First-principles data

| crystal | case | theory | remark | shortest bond from adsorbate H to surface Ru [Å] |
|---|---|---|---|---|
| B2H6 adsorbed on Ru(0001)-(2×2)-O with 0.25 ML O in hcp hollows | not dissociated, surface concentration 0.99E14 cm-2 | rev-vdW-DF2 | at best metastable, as a reacted form is lower in r2SCAN+rVV10 | 1.79 |